Calculated properties

Ag3 Ba4 Cu1 Mg4 [I4mm] by rVV10 (remark: doubtful: it includes the strain energy of another functional's geometry) -> ΔE_mix vs. P4/nmm BaMgCu and P4/nmm BaMgAg 3.020 meV/atom